{"compound": "orthorhombic Be₂Hg₂STe₃", "space_group": "Pmm2, #25", "method": "DFT-r2SCAN", "effective mass of electrons [m_e]": 0.10}
{"compound": "monoclinic Mn₃ZnS₂Te₂", "space_group": "Pm, #6", "method": "DFT-PBEsol", "effective mass of electrons [m_e]": 2.25}
{"compound": "LuYO3", "space_group": "P21/m", "method": "r²SCAN+D3(BJ)", "effective mass of electrons [m_e]": 0.57}
{"compound": "cubic Ni₄SnSiO₈", "space_group": "F4̄3m, #216", "method": "r²SCAN+rVV10", "effective mass of electrons [m_e]": 0.35}
{"compound": "monoclinic CaAgInSe₃", "space_group": "Cm, #8", "method": "DFT-r2SCAN", "effective mass of electrons [m_e]": 0.19}
{"compound": "monoclinic Cs₂ScAlTe₄", "space_group": "C2, #5", "method": "DFT-HSE06", "effective mass of electrons [m_e]": 1.07}
{"compound": "rhombohedral Cs₂K₂ZnSb₂", "space_group": "R3̄m, #166", "method": "SOGGA", "effective mass of electrons [m_e]": 0.25}
{"compound": "monoclinic Ag₂H₆P₂IBr", "space_group": "Pm, #6", "method": "DFT-r2SCAN", "effective mass of electrons [m_e]": 0.35}